AgAuInPd (Pmmm) by DFT-r2SCAN (remark: doubtful: two programs disagree under PBEsol) → unit-cell parameter a 3.913 Å, cell parameter along the b axis 4.147 Å
AlGa$_3$N$_6$Sc$_2$ (Cmmm) by DFT-HSE06 → calculated energy band gap 1.7 eV